First-principles data

Compound, Symmetry, Method, Bulk modulus K [GPa]
indium gallium aluminum nitride In₃GaAl₂N₆, No. 156, optPBE-vdW, 144
lanthanum ruthenium copper carbide La₂RuCuC, No. 123, SevenNet-0 (machine-learned potential), 85